Calculated properties

ScCrN2 (C2/c) by r2SCAN+rVV10 -> mean atomic volume 10.0 Å³/atom